{"compound": "wurtzite AlN with Ca on 16.7% of the cation sites and Si on 16.7% of the cation sites", "system": "(0001) film at 0% biaxial strain, one quasi-random Al32Ca8Si8N48 cell, lowest unconstrained path found for polarization reversal in 48 formula units", "method": "r2SCAN+rVV10", "transition-state cell volume normalized per cation site [Å³]": 22.52, "c/a ratio in the transition-state geometry": 1.617, "calculated energy band gap (at the transition state) [eV]": 2.79}
{"compound": "Pbcn-phase HfO2 with Sr and Nb substituting 6.25% and 12.5% of the cations, respectively", "system": "fully relaxed, single Hf26Nb4Sr2O64 SQS", "method": "r2SCAN+rVV10", "average volume per cation [Å³]": 36.10}
{"compound": "polar Pca2₁ Hf0.75Zr0.25O2 containing Gd on 6.25% of cation sites together with compensating O-site vacancies on 1.56% of O sites", "system": "zero stress, single Hf23Zr7Gd2O63 SQS, lowest-energy unconstrained switching path found, 32 f.u. reversed", "method": "r2SCAN+rVV10", "remark": "4f levels left out", "transition-state cell volume normalized per cation site [Å³]": 33.41, "calculated energy band gap (at the transition state) [eV]": 3.97}
{"compound": "Ca-doped wurtzite ZnO with Ca on 25% of cation sites", "system": "(0001) film, in-plane biaxial strain +3%, a single quasi-random Zn36Ca12O48 configuration", "method": "r2SCAN+rVV10", "average volume per cation [Å³]": 25.95, "c/a": 1.432, "mean wurtzite internal parameter u": 0.4170, "mean of the two in-plane normal stresses (positive in tension) [GPa]": 4.2}
{"compound": "wurtzite BeO with Mg on 8.33% of the cation sites", "system": "stress-free, one quasi-random Be44Mg4O48 cell, uniform polarization reversal through the layered hexagonal structure", "method": "r2SCAN+rVV10", "transition-state cell volume normalized per cation site [Å³]": 16.17, "c/a ratio in the transition-state geometry": 1.805, "calculated energy band gap (at the transition state) [eV]": 6.40}
{"compound": "layered hexagonal phase of AlN containing magnesium at 16.7% and hafnium at 16.7% of the cation sites, constrained to stay flat", "system": "pinned to the wurtzite polymorph's (0001) surface mesh, biaxial in-plane strain of +3%, cation disorder from a single Al32Mg8Hf8N48 SQS", "method": "r2SCAN+rVV10", "average volume per cation [Å³]": 21.03, "c/a": 1.312, "mean of the two in-plane normal stresses (positive in tension) [GPa]": -9.8}
{"compound": "wurtzite AlN alloyed with Li and P at 12.5% and 12.5% of the cation sites, respectively", "system": "fully relaxed, one Al36Li6P6N48 SQS, uniform switching through the layered hexagonal (P6_3/mmc) structure", "method": "r2SCAN+rVV10", "transition-state cell volume normalized per cation site [Å³]": 19.32, "c/a ratio in the transition-state geometry": 1.280, "calculated energy band gap (at the transition state) [eV]": 0.88}
{"compound": "P42/nmc-phase ZrO2 whose cation sites are 6.25% Nd and whose O sites are 1.56% vacant, the vacancies compensating the dopant", "system": "-2% biaxial strain relative to the polar phase's (111) plane, lowest-energy orientation for this phase, one Zr30Nd2O63 SQS cell", "method": "r2SCAN+rVV10", "average volume per cation [Å³]": 33.74, "mean of the two in-plane normal stresses (positive in tension) [GPa]": -3.9}
{"compound": "polar orthorhombic (Pca21) HfO2 with La on 6.25% of the cation sites and compensating vacancies on 1.56% of the O sites", "system": "(001) film at 0% biaxial strain, one quasi-random Hf30La2O63 cell, uniform polarization reversal with the polar and spacer layers swapping roles", "method": "r2SCAN+rVV10", "transition-state cell volume normalized per cation site [Å³]": 34.19, "calculated energy band gap (at the transition state) [eV]": 3.75}
{"compound": "layered hexagonal phase of AlN containing indium at 8.33% and gadolinium at 8.33% of the cation sites, constrained to stay flat", "system": "fully relaxed, single Al40In4Gd4N48 SQS", "method": "r2SCAN+rVV10", "average volume per cation [Å³]": 21.61, "c/a": 1.289}
{"compound": "polar Pca2₁ HfO2 containing Y on 12.5% of cation sites together with compensating O-site vacancies on 3.12% of O sites", "system": "(001) film, equibiaxial strain -2%, one SQS realization (Hf28Y4O62), lowest unconstrained path found for polarization switching in 32 f.u.", "method": "r2SCAN+rVV10", "transition-state cell volume normalized per cation site [Å³]": 32.88, "calculated energy band gap (at the transition state) [eV]": 4.53}
{"compound": "Pca2₁ ZrO2 with 6.25% Sn on the cation sites", "system": "(111) film, in-plane biaxial strain -2%, a single quasi-random Zr30Sn2O64 configuration", "method": "r2SCAN+rVV10", "average volume per cation [Å³]": 33.07, "mean displacement of the anions along the polar axis from the cubic fluorite positions [Å]": 0.301, "mean of the two in-plane normal stresses (positive in tension) [GPa]": -8.3}
{"compound": "wurtzite GaN alloyed with Zn and W at 37.5% and 12.5% of the cation sites, respectively", "system": "fully relaxed, one Ga24Zn18W6N48 SQS, uniform switching through the layered hexagonal (P6_3/mmc) structure", "method": "r2SCAN+rVV10", "remark": "an electronic state is unsure", "transition-state cell volume normalized per cation site [Å³]": 23.07, "c/a ratio in the transition-state geometry": 1.421}
{"compound": "ZB GaN containing 16.7% strontium and 16.7% tin (cation basis)", "system": "fully relaxed, single Ga32Sr8Sn8N48 SQS", "method": "r2SCAN+rVV10", "average volume per cation [Å³]": 26.42}
{"compound": "Li/Ga co-doped rocksalt ZnO with 16.7% Li and 16.7% Ga on the cation sites", "system": "fully relaxed, single Zn32Li8Ga8O48 SQS", "method": "r2SCAN+rVV10", "average volume per cation [Å³]": 18.69}
{"compound": "polar Pca2₁ HfO2 containing Be on 3.12% of cation sites together with compensating O-site vacancies on 1.56% of O sites", "system": "(111) thin film, in-plane biaxial strain 0%, one Hf31BeO63 quasirandom supercell, homogeneous ferroelectric switching along the polar/spacer layer-exchange path", "method": "r2SCAN+rVV10", "remark": "another path to the same state is lower", "transition-state cell volume normalized per cation site [Å³]": 34.51, "calculated energy band gap (at the transition state) [eV]": 4.50}